DFT results

Q: What does DFT (r2SCAN) give for a neutral As vacancy (site 3 of 4) in GaAl5As4Sb2 in P3m1 (48-atom cell)?
A: The average outward displacement of the defect's nearest neighbors is -0.143 angstrom and the largest host-atom relaxation distance is 0.438 angstrom.

Task: estimate the DFT (r2SCAN) result for a neutral Cu vacancy in FeAg2CuO4 in #10 (simulation box of 32 atoms).
Answer: average outward displacement of the defect's nearest neighbors 0.140 angstrom and largest host-atom relaxation distance 0.146 angstrom

Q: What does DFT (r2SCAN) give for a neutral Ru antisite on the Co site in VRuCoSi3 in #160 (simulation box of 24 atoms)?
A: The average outward displacement of the defect's nearest neighbors is 0.103 angstrom and the largest host-atom relaxation distance is 0.374 angstrom.

Task: estimate the DFT (r2SCAN) result for a neutral Mg-on-Sc antisite in MgScZr2 in Pmm2 (32-atom cell).
Answer: average outward displacement of the defect's nearest neighbors -0.008 angstrom and largest host-atom relaxation distance 0.076 angstrom

Q: What does DFT (r2SCAN) give for a neutral Rh-on-Mg antisite in MgTiIrRh in F-43m (32-atom cell)?
A: The average outward displacement of the defect's nearest neighbors is 0.037 angstrom and the largest host-atom relaxation distance is 0.061 angstrom.

Task: estimate the DFT (r2SCAN) result for a neutral C vacancy (next to 3 Hf and 3 Ti) in Hf2WTiC4 in #160 (simulation box of 32 atoms).
Answer: average outward displacement of the defect's nearest neighbors 0.082 angstrom and largest host-atom relaxation distance 0.117 angstrom

Task: estimate the DFT (r2SCAN) result for a neutral Cu vacancy in CuTiGe in #186 (simulation box of 36 atoms).
Answer: average outward displacement of the defect's nearest neighbors -0.068 angstrom and largest host-atom relaxation distance 0.164 angstrom

Q: What does DFT (r2SCAN) give for a neutral H vacancy in Cs3H2Br in #164 (simulation box of 24 atoms)?
A: The average outward displacement of the defect's nearest neighbors is 0.122 angstrom and the largest host-atom relaxation distance is 0.126 angstrom.

Q: What does DFT (r2SCAN) give for a neutral Sn antisite on the Pd site (site 1 of 3) in Pd4NiCuSn2 in #47 (simulation box of 32 atoms)?
A: The average outward displacement of the defect's nearest neighbors is 0.035 angstrom and the largest host-atom relaxation distance is 0.183 angstrom.

Q: What does DFT (r2SCAN) give for a neutral Zr vacancy (site 1 of 2) in Zr4SnC2Sb in #187 (simulation box of 32 atoms)?
A: The average outward displacement of the defect's nearest neighbors is 0.134 angstrom and the largest host-atom relaxation distance is 0.134 angstrom.

Q: What does DFT (r2SCAN) give for a neutral Pt vacancy in CaPtP in #164 (simulation box of 54 atoms)?
A: The average outward displacement of the defect's nearest neighbors is 0.072 angstrom and the largest host-atom relaxation distance is 0.121 angstrom.

Q: What does DFT (r2SCAN) give for a neutral In vacancy in MnPd6In in #123 (simulation box of 32 atoms)?
A: The average outward displacement of the defect's nearest neighbors is -0.034 angstrom and the largest host-atom relaxation distance is 0.053 angstrom.

Task: estimate the DFT (r2SCAN) result for a neutral Cd vacancy (site 1 of 3) in Cd3Zn4O7 in #8 (simulation box of 28 atoms).
Answer: average outward displacement of the defect's nearest neighbors 0.176 angstrom and largest host-atom relaxation distance 0.222 angstrom

Q: What does DFT (r2SCAN) give for a neutral Si vacancy (site 1 of 7) in Si13C in #44 (simulation box of 28 atoms)?
A: The average outward displacement of the defect's nearest neighbors is 0.035 angstrom and the largest host-atom relaxation distance is 0.386 angstrom.

Q: What does DFT (r2SCAN) give for a neutral Si vacancy (site 1 of 5) in Si3C in #146 (simulation box of 48 atoms) (remark: doubtful: the result may have an error that comes from the set-up or the analysis)?
A: The average outward displacement of the defect's nearest neighbors is 0.005 angstrom.

Task: estimate the DFT (r2SCAN) result for a neutral Mo vacancy (next to 8 Mo) in NbMo3 in #123 (simulation box of 32 atoms).
Answer: average outward displacement of the defect's nearest neighbors -0.005 angstrom and largest host-atom relaxation distance 0.021 angstrom

Q: What does DFT (r2SCAN) give for a neutral Ge vacancy (site 2 of 3) in Sn3Si4Ge7 in R3 (28-atom cell) (remark: doubtful: a label or description may not fit the structure that was computed)?
A: The average outward displacement of the defect's nearest neighbors is -0.670 angstrom and the largest host-atom relaxation distance is 2.524 angstrom.

Q: What does DFT (r2SCAN) give for a neutral Ni vacancy (next to 4 Fe, 4 Mn and 4 Ni) in MnFe3Ni4 in #10 (simulation box of 32 atoms)?
A: The average outward displacement of the defect's nearest neighbors is -0.029 angstrom and the largest host-atom relaxation distance is 0.099 angstrom.

Task: estimate the DFT (r2SCAN) result for a neutral Al vacancy (next to 1 As and 3 Sb) in In4Al3As4Sb3 in #160 (simulation box of 42 atoms).
Answer: average outward displacement of the defect's nearest neighbors -0.213 angstrom and largest host-atom relaxation distance 0.270 angstrom

Task: estimate the DFT (r2SCAN) result for a neutral Ga vacancy (next to 4 N) in GaAl3N3P in Cm (32-atom cell).
Answer: average outward displacement of the defect's nearest neighbors 0.252 angstrom and largest host-atom relaxation distance 0.302 angstrom

Task: estimate the DFT (r2SCAN) result for a neutral Sn antisite on the Ge site (site 2 of 7) in ordered Sn0.375Ge0.4375Si0.1875 in #6 (simulation box of 32 atoms).
Answer: average outward displacement of the defect's nearest neighbors 0.108 angstrom and largest host-atom relaxation distance 0.139 angstrom

Task: estimate the DFT (PBEsol) result for a neutral Fe vacancy (site 2 of 3) in Ti2Fe3As2 in #160 (simulation box of 28 atoms).
Answer: average outward displacement of the defect's nearest neighbors -0.038 angstrom and largest host-atom relaxation distance 0.223 angstrom

Q: What does DFT (r2SCAN) give for a neutral Ge vacancy (next to 1 Si and 3 Sn) in SnGe4Si9 in #160 (simulation box of 42 atoms)?
A: The average outward displacement of the defect's nearest neighbors is -0.350 angstrom and the largest host-atom relaxation distance is 0.439 angstrom.

Task: estimate the DFT (r2SCAN) result for a neutral Ga vacancy (site 1 of 4) in Ga6N5P in #146 (simulation box of 24 atoms) (remark: doubtful: the result may have an error that comes from the set-up or the analysis).
Answer: average outward displacement of the defect's nearest neighbors -0.239 angstrom

Task: estimate the DFT (PBEsol) result for a neutral Hg antisite on the Cd site (next to 2 S and 2 Te) in Cd2Hg2STe3 in #25 (simulation box of 32 atoms).
Answer: average outward displacement of the defect's nearest neighbors 0.022 angstrom and largest host-atom relaxation distance 0.055 angstrom

Q: What does DFT (r2SCAN) give for a neutral In antisite on the Ga site in Zr2InGa2 in #127 (simulation box of 30 atoms)?
A: The average outward displacement of the defect's nearest neighbors is 0.062 angstrom and the largest host-atom relaxation distance is 0.104 angstrom.

Q: What does DFT (r2SCAN) give for a neutral Si vacancy (next to 4 Ir) in Ir3Si7 in #229 (simulation box of 40 atoms)?
A: The average outward displacement of the defect's nearest neighbors is 0.075 angstrom and the largest host-atom relaxation distance is 0.151 angstrom.

Q: What does DFT (r2SCAN) give for a neutral Ti vacancy (11-fold site) in Ti2Al in #194 (simulation box of 36 atoms)?
A: The average outward displacement of the defect's nearest neighbors is -0.074 angstrom and the largest host-atom relaxation distance is 0.341 angstrom.

Task: estimate the DFT (r2SCAN) result for a neutral Nb vacancy (site 6 of 6) in ordered NbAs0.375P0.625 in #38 (simulation box of 32 atoms).
Answer: average outward displacement of the defect's nearest neighbors -0.015 angstrom and largest host-atom relaxation distance 0.088 angstrom

Task: estimate the DFT (r2SCAN) result for a neutral Pd antisite on the Pt site in PtPd3Ga4 in #146 (simulation box of 32 atoms).
Answer: average outward displacement of the defect's nearest neighbors -0.006 angstrom and largest host-atom relaxation distance 0.019 angstrom

Task: estimate the DFT (r2SCAN) result for a neutral Sc antisite on the Co site in ScCoNiGa in #216 (simulation box of 32 atoms).
Answer: average outward displacement of the defect's nearest neighbors 0.122 angstrom and largest host-atom relaxation distance 0.127 angstrom

Task: estimate the r2SCAN+D3(BJ) result for a neutral S vacancy (site 5 of 6) in TiSn3S6Te2 in #156 (simulation box of 36 atoms).
Answer: average outward displacement of the defect's nearest neighbors 0.069 angstrom and largest host-atom relaxation distance 0.627 angstrom